Calculated properties

DFT (r2SCAN) gives AuICl4 in #12 an I EFG V_zz of 195.86 10²¹ V/m², an EFG asymmetry parameter η at I of 0.08 and a highest ¹²⁷I NQR frequency of 976.4 MHz.

DFT (r2SCAN) predicts that Cs2SnI6 double perovskite has an I EFG V_zz of 57.35 10²¹ V/m², an EFG asymmetry parameter η at I of 0.00 and a highest ¹²⁷I NQR frequency of 286.2 MHz.

r2SCAN+D4 with spin-orbit coupling gives H5IO3 in #4 (element: I) an I EFG V_zz of 190.15 10²¹ V/m², an EFG asymmetry parameter η at I of 0.01, a quadrupole coupling constant (QCC) of iodine-127 of 3163.3 MHz and a highest ¹²⁷I NQR frequency of 949.0 MHz.

r2SCAN+rVV10 predicts that InI2Br in #139 has an I EFG V_zz of 86.19 10²¹ V/m², an EFG asymmetry parameter η at I of 0.00 and a highest ¹²⁷I NQR frequency of 430.2 MHz.

r2SCAN+D4 predicts that Ag3ICl4 in #12 has an I EFG V_zz of 192.17 10²¹ V/m², an EFG asymmetry parameter η at I of 0.02 and a highest ¹²⁷I NQR frequency of 959.0 MHz.

r2SCAN+rVV10 predicts that HgICl in #36 has an I EFG V_zz of 66.76 10²¹ V/m², an EFG asymmetry parameter η at I of 0.07 and a highest ¹²⁷I NQR frequency of 332.8 MHz.